SnTiSe2Te2 (C2/m, no. 12) | PET-MAD-S 1.6 (machine-learned potential) (remark: doubtful: it relaxed to a cell whose proportions differ from the given one's by over 8%) | formation energy from the elements: -0.65 eV/atom
Al4GaN5 (Immm) | DFT-r2SCAN | formation energy from the elements: -1.19 eV/atom
GaAl4N2P3 (I-4m2), -1.6% biaxial strain in the (001) plane | DFT-r2SCAN (remark: without LO-TO splitting) | top zone-centre optical mode: 631 cm^-1
MgBiO3 (R-3) | HISS+SOC | computed band gap Eg: 2.10 eV
Rb2LaBiS4 (rubidium lanthanum bismuth sulfide) (P2/m, no. 10) | PET-OMAD-S (machine-learned potential) | Hill shear modulus: 20.25 GPa | polycrystalline Young's modulus (Hill): 51.60 GPa | maximum phonon frequency at Γ (simulation cell): 225.4 cm^-1 | VRH Poisson's ratio: 0.274 | polycrystalline longitudinal sound velocity: 3.738 km s⁻¹ | transverse wave speed cT in a polycrystalline solid: 2.086 km s⁻¹
Cr3N2 (chromium nitride) (R-3m, no. 166), -0.8% uniaxial strain along [1-100] | PBEsol+DMFT | computed band gap Eg: 0.00 eV
BaCdSn intermetallic (P6_3mc, no. 186) | vdW-DF-cx | volume: 31.1 Å³ per atom
Co2CuIn intermetallic (P4/mmm, no. 123) | PET-OMat-S (machine-learned potential) (remark: doubtful: it relaxed to a cell whose proportions differ from the given one's by over 8%) | maximum phonon frequency at Γ (simulation cell): 255.7 cm^-1
TiSi3O8 (Cmmm, no. 65) | DFT-PBEsol (remark: without LO-TO splitting) | top zone-centre optical mode: 896 cm^-1
PbSi2Ge3 (Imm2, no. 44) | DFT-HSE06 | formation energy from the elements: 0.14 eV/atom
Nb3C2 (niobium carbide) (C2/m, no. 12) | DFT-PBEsol | formation energy from the elements: -0.63 eV/atom
In2AgZn (Pm) | DFT-r2SCAN (remark: doubtful) | average electron speed at the Fermi level: 11.92 10⁵ m/s
Ba4SrAu2O8 (barium strontium gold oxide) (I4/mmm, no. 139) | DFT-PBEsol (remark: doubtful) | ε(0): 24.7
Zn2Ni2Co3FeN2 (Fmmm, no. 69) | r²SCAN+rVV10 | formation energy from the elements: -0.13 eV/atom
Mg3Cu2In (P4/mmm), -0.75% biaxial strain in the (001) plane | DFT-PBEsol (remark: doubtful: the k-mesh, or the interpolation on it, may be too coarse) | elastic strain energy: 0.599 meV per atom | average in-plane stress (tensile positive): -0.961 GPa
InAl2N3 (Imm2) | SOGGA11-X | computed band gap Eg: 4.88 eV